DFT results

[r2SCAN meta-GGA] Cs4Au2AsBi (space group Amm2), Sn_Bi, 1-in-4 replacement: calculated highest occupied to lowest unoccupied eigenvalue gap = 0.437 eV
[HSE06 hybrid DFT] Zn2SnMgO4 (space group Cm), Ga_Zn (site 2 of 2), 1-in-8 replacement: calculated largest energy gap near the Fermi level = 1.549 eV, calculated highest occupied to lowest unoccupied eigenvalue gap = 0.000 eV
[HSEsol] ReW4S9Te (space group Cm) (remark: doubtful): calculated band-gap energy = 0.36 eV
[DFT (PBEsol)] Cu2TlKCl4 (space group I222): directionally averaged hole effective mass (harmonic mean) = 1.585 mₑ, modulus of rigidity (Hill average) = 6.10 GPa, isotropic Young's modulus in the Voigt–Reuss–Hill (VRH) scheme = 16.14 GPa, isotropic Poisson ratio (VRH) = 0.322, longitudinal sound speed in the polycrystalline material = 2.373 km/s
[HSEsol] Sb6STe8, sheet (remark: doubtful): electron affinity (EA) = 4.52 eV
[DFT (PBEsol)] Pb2BaS3 (space group P-3m1), P_S (next to 3 Ba and 3 Pb), 16.7% P substitution (remark: doubtful): total spin moment per cell = 0.225 μ_B, maximum site-projected spin moment = 0.067 μ_B
[DFT (PBEsol)] BiAgPd4Ni2 (space group P4/mmm): mean atomic volume = 14.9 Å³/atom
[DFT (PBEsol)] Ti3Ni3GeSi2 (space group P-62m), (10-10) surface, 5.3 Å film: density of states N(E) averaged over approximately EF ± 0.2 eV = 1.159 states/eV per atom
[HSE06 hybrid DFT] SnGe (space group Cm), neutral Sn vacancy (next to 3 Ge and 1 Sn), 36-atom cell, Ge-rich (remark: doubtful: it includes the strain energy of another functional's geometry): energy of formation = 2.36 eV
[HSE06 hybrid DFT] Cd2GeSe4 (space group I-4), S_Se, 1-in-20 replacement: calculated largest energy gap near the Fermi level = 1.946 eV, calculated highest occupied to lowest unoccupied eigenvalue gap = 1.946 eV
[HISS] (010) V2BaO6 surface (space group C2/m), film thickness 7.5 Å: calculated direct band gap = 5.335 eV
[DFT (PBEsol)] (001) NbTa10 surface (space group C2/m), film thickness 21.3 Å: surface energy = 2.92 J m-2
[HSE06 hybrid DFT] SnZnAsSb (space group I212121), Al_Sn, 1-in-8 replacement (remark: doubtful: it includes the strain energy of another functional's geometry): ΔE_sub = -0.12 eV
[HSE06 hybrid DFT] NdSbTe (space group P4/nmm): calculated band-gap energy = 0.00 eV
[DFT (PBEsol)] GaNb4Ge (space group P4/mcc) (remark: without LO-TO splitting): highest phonon wavenumber at q = 0 (without LO–TO splitting) = 312 1/cm
[r2SCAN meta-GGA] La3InO3 (space group C2/m), neutral In vacancy, 28-atom cell, from the pure elements: energy of formation = 1.94 eV
[PET-OMat-S (machine-learned potential)] Zn4Cd6Sr (space group P-6m2): enthalpy of formation = -0.12 eV/atom
[DFT-LDA] Ga6AsP4Sb (space group P1) (remark: doubtful: it includes the strain energy of another functional's geometry): formation energy referenced to the Cm phases of Ga6P5Sb and Ga6As5Sb = 0.364 meV atom⁻¹
[r²SCAN+D3(BJ)] ReMo4S9Te (space group Cm): mean atomic volume = 18.8 Å³/atom
[MACE-MPA-0 (machine-learned potential)] (10-10) PdMnS2 surface (space group R-3m), film thickness 5.4 Å: surface energy = 0.47 J m-2
[r2SCAN meta-GGA] Sc5Si3 (space group P63/mcm), Bi_Sc (8-fold site), 10% Bi substitution: density of states N(E) averaged over approximately EF ± 0.4 eV = 0.636 states/eV per atom
[SevenNet-0 (machine-learned potential)] Ga2Zn6Mg (space group Immm): modulus of rigidity (Hill average) = 9.59 GPa, isotropic Young's modulus in the Voigt–Reuss–Hill (VRH) scheme = 27.23 GPa, isotropic Poisson ratio (VRH) = 0.420, longitudinal sound speed in the polycrystalline material = 3.398 km/s, vt (polycrystal) = 1.259 km/s, Debye temperature (elastic) = 165.6 K
[DFT-LDA] (0001) C40 CrSi2 surface (space group P6222), film thickness 6.3 Å: calculated band-gap energy = 0.00 eV; vs measured: bulk CrSi2 (P6222): band gap 0.3 eV (approximate)
[r2SCAN meta-GGA] Mg2Zn5CdSe8 (space group I-4m2), far pair: E(pair) − E(isolated defects) = -0.033 eV
[PET-OMat-S (machine-learned potential)] AgFe2S3 (space group Cmce), Zn_Ag, 1-in-4 replacement: ΔE_sub = -0.70 eV
[rVV10] NiCO5 (space group P1), sheet, 2-layer slab (remark: doubtful: the run may have ended in a false, metastable or unconverged electronic or spin state): valence band maximum below the vacuum level = 6.30 eV
[HSE06 hybrid DFT] CsHIF7 (space group P-1): calculated band-gap energy = 6.63 eV
[HSE06 hybrid DFT] Ag5Pd2 (space group C2/m), neutral V_Pd, simulation box of 28 atoms: density of states N(E) averaged over approximately EF ± 0.4 eV = 0.220 states/eV per atom
[DFT (PBEsol)] PdCa2H4 (space group I4/mmm): calculated largest energy gap near the Fermi level = 0.396 eV, calculated highest occupied to lowest unoccupied eigenvalue gap = 0.396 eV
[HISS] (110) Al3CuAg3 surface (space group I4mm), film thickness 6.3 Å: calculated band-gap energy = 0.00 eV
[HSE06 hybrid DFT] FeAuSb4 (space group P21/c), (010) surface, 12.8 Å film: net spin moment = 0.31 μ_B/atom
[BEEF-vdW] (11-20) MoBaF6 surface (space group R-3m), film thickness 7.5 Å: electron affinity (EA) = 5.23 eV